At the PBEsol+DMFT level, the (110) face of copper molybdenum oxide (CuMoO$_4$) (Cmcm) (thickness t = 14.4 Å) shows a calculated bandgap of 0.00 eV. At the HISS level, a (010)-oriented intermetallic CsRbTlBi surface (Imm2) (thickness t = 12.5 Å) shows an E$_{vac}$ − E$_{CBM}$ of 1.62 eV. According to DFT (PBEsol), IrBi₂ (C2/m) (remark: without LO-TO splitting) has a highest phonon wavenumber at q = 0 (without LO–TO splitting) of 161 cm^-1. At the DFT (r2SCAN) level, scandium tantalum germanide (Sc$_{10}$TaGe$_5$) (Amm2) (two widely spaced dopants) shows a unit cell dimension a of 11.70 Å, a lattice parameter b of 14.05 Å, a lattice parameter c of 7.928 Å and a shortest Ta···Ta pair distance d$_{min}$ of 5.852 Å. According to DFT (r2SCAN), S on the O site (SO) (site 1 of 3) in monoclinic Rb$_2$MoO$_4$ (on 1 of 16 sublattice sites) has a unit cell dimension a of 12.84 Å, a lattice parameter b of 6.470 Å, a lattice parameter c of 7.970 Å, a ⟨d$_{NN}$⟩ at the dopant site of 2.215 Å and an atomic volume change ΔΩ/Ω$_0$ of 4.909 %. According to DFT (r2SCAN), a (11$\bar{2}$0)-oriented intermetallic Fe$_2$Co$_3$Pd$_3$ surface (P3m1) (thickness t = 6.6 Å) has a work function of 4.31 eV. According to DFT (LDA), a neutral Y vacancy (next to 3 As and 3 S) in Y6As2PS3 (P-1) (36-atom cell, from the pure elements) (remark: doubtful: it includes the strain energy of another functional's geometry) has a formation energy E$_f$ of 3.36 eV. According to DFT (r2SCAN), a neutral Sc vacancy defect (VSc) in intermetallic ScTiIr (P31m) (27 atoms/cell) has a density of electronic states g(E) within roughly 0.4 eV on either side of the Fermi level of 1.000 states/eV per atom. According to rVV10, a neutral Pt vacancy defect (VPt) (next to 2 S, 3 Se and 1 Te) in Pt$_5$S$_2$Se$_6$Te$_2$ (Cm) (relative to the pure elements, supercell of 30 atoms) has a formation energy E$_f$ of 2.15 eV. At the r²SCAN+SOC level, intermetallic Ti$_2$W (P$\bar{3}$m1) shows a density of electronic states g(E) within roughly 0.4 eV on either side of the Fermi level of 1.309 states/eV per atom. At the DFT (r2SCAN) level, PtPdTe3Se (P3m1) shows a calculated bandgap of 0.00 eV. At the hybrid DFT (HSE06) level, a (110)-oriented CuGeP$_2$ surface (I$\bar{4}$2d) (thickness t = 3.7 Å) shows a work function of 5.54 eV. According to mBEEF, Mg4ZrAg5 (P4/mmm) has a density of electronic states g(E) within roughly 0.2 eV on either side of the Fermi level of 0.447 states/eV per atom. According to PET-OMat-S (machine-learned potential), a neutral P-on-Ga antisite in GaAlP2 (P21/m) (32-atom cell, from the pure elements) has a formation energy E$_f$ of 1.50 eV. According to DFT (r2SCAN), a (110)-oriented intermetallic VPdAu surface (I4mm) (thickness t = 9.7 Å) has a density of electronic states g(E) within roughly 0.2 eV on either side of the Fermi level of 0.918 states/eV per atom. According to DFT (PBEsol), Fe on the Ru site (FeRu) in potassium ruthenium oxide (KRuO$_3$) (R$\bar{3}$m) (on 1 of 8 sublattice sites) (remark: doubtful) has a substitution energy E$_{sub}$ of -0.60 eV. According to r²SCAN+rVV10, MoW$_{11}$S$_6$Te$_{18}$ (P31m) has a calculated E$_{LUMO}$ − E$_{HOMO}$ of 0.034 eV. According to hybrid DFT (HSE06), In2GaAlP2As2 (C2) has a crystallographic density D$_x$ of 4.641 g/cm^3, a mean nearest-neighbour distance of 2.446 Å, a unit cell dimension a of 8.180 Å, a lattice parameter b of 11.51 Å, a lattice parameter c of 5.783 Å and an angle between the a and c axes of the conventional cell of 135.0 degrees. According to DFT (r2SCAN), the (101) surface of CaLa4Au5 (P4/mmm) (10.8 Å film) has a surface energy of 1.01 J m-2. At the DFT (PBEsol) level, CaMg5La4 (P4/mmm) shows a C$_{33}$ of 46.82 GPa, a C$_{44}$ of 34.76 GPa and a Voigt-Reuss-Hill Poisson ratio ν$_{VRH}$ of 0.245. At the DFT (r2SCAN) level, Mo2NiAl5 (P4/mmm) shows a density of electronic states g(E) within roughly 0.4 eV on either side of the Fermi level of 0.634 states/eV per atom. At the hybrid DFT (HSE06) level, the (110) surface of CsPdBr3 (C2/c) (19.0 Å film) shows an E$_{vac}$ − E$_{CBM}$ of 3.77 eV. According to r²SCANh, thallium mercury niobium sulfide (Tl$_5$HgNb$_2$S$_8$) (C2) (middle pair) has a calculated width of the largest electronic gap close to E$_F$ of 2.055 eV and a calculated E$_{LUMO}$ − E$_{HOMO}$ of 2.055 eV. At the DFT (LDA) level, a (100)-oriented intermetallic Ag$_3$CuIn surface (Pnma) (thickness t = 13.9 Å) shows a work function of 4.64 eV. According to MS0, a (110)-oriented intermetallic Pt$_4$PdZn$_5$ surface (P4/mmm) (thickness t = 8.0 Å) (remark: doubtful) has a density of electronic states g(E) within roughly 0.2 eV on either side of the Fermi level of 0.425 states/eV per atom. According to PET-OMat-S (machine-learned potential), Ta on the Nb site (TaNb) (next to 12 Co, 1 Nb and 3 Pt) in intermetallic Nb$_3$Co$_8$Pt (P3m1) (on 1 of 9 sublattice sites) (remark: not the ground state) has a substitution energy E$_{sub}$ of -0.24 eV. At the MACE-MPA-0 (machine-learned potential) level, Sc8CS4 (R-3m) shows a C$_{44}$ of 45.58 GPa and a Voigt-Reuss-Hill Poisson ratio ν$_{VRH}$ of 0.253. According to DFT (PBEsol), Sn on the Nb site (SnNb) in niobium oxide (Nb$_4$O$_5$) (P4$_2$/nmc) (on 1 of 16 sublattice sites) has a density of electronic states g(E) within roughly 0.4 eV on either side of the Fermi level of 0.336 states/eV per atom. At the SevenNet-l3i5 (machine-learned potential) level, intermetallic V$_3$Mo (Cmcm) shows a volume per atom of 13.9 Å3/atom. At the BEEF-vdW level, Cd substituting for Hg (site 2 of 2) in Hg2Zn4S3Se3 (P3m1) (1 in 8) shows a substitution energy E$_{sub}$ of -1.26 eV. At the hybrid DFT (HSE06) level, a neutral Co vacancy defect (VCo) in shandite Co$_3$Sn$_2$Se$_2$ (R$\bar{3}$m) (relative to the pure elements, supercell of 28 atoms) (remark: doubtful: it includes the strain energy of another functional's geometry) shows a formation energy E$_f$ of 0.43 eV. According to DFT (PBEsol), As on the N site (AsN) (site 8 of 8) in yttrium scandium nitride (YScN$_2$) (R3m) (on 1 of 24 sublattice sites) (remark: doubtful: it relaxed to a cell whose proportions differ from the given one's by over 8%) has a calculated E$_{LUMO}$ − E$_{HOMO}$ of 0.000 eV.